Computed values

* Ni3Fe [P4/nmm], (100) slab, 6.1 Å thick layer: SOGGA WF 4.44 eV